Simulation summary

* a free-standing (100) film of 6 cation layers cut from polar orthorhombic (Pca21) Hf0.5Zr0.5O2, polar axis c, Hf and Zr in alternate planes, with 4 H2O taken up on each face per 26 Å² cell: PBEsol on r²SCAN+rVV10 geometries (remark: the same calculation in r2SCAN+rVV10 missed its lab check; the bare film is only metastable) average adsorption energy E$_{ads}$ per H$_2$O molecule, referenced to the clean slab (negative if favourable) -1.037 eV
* substrate-free ZrO$_2$ film with a thickness of 6 cation layers, cut parallel to the (100) plane of the polar Pca21 crystal, c is the polar axis, 3 O exchanged for 2 N, 1× per 26 Å² on each surface: LDA on r²SCAN+rVV10 geometries (remark: not checked against measurements; the bare film is only metastable) energy of the substituted film plus released H$_2$O minus that of the bare film plus consumed NH$_3$, per 3 O replaced by 2 N 5.120 eV
* unsupported (101) nanosheet comprising 3 cationic layers of t-HfO$_2$ (P42/nmc), 4 adsorbed H$_2$O per face per 45 Å² surface unit cell, indices based on a 3.6 × 3.6 × 5.2 Å unit cell: HSE06 on r²SCAN+rVV10 geometries (remark: the same calculation in r2SCAN+rVV10 missed its lab check; the bare film is only metastable; it may have no barrier to the lower form; only metastable) average adsorption energy E$_{ads}$ per H$_2$O molecule, referenced to the clean slab (negative if favourable) -0.964 eV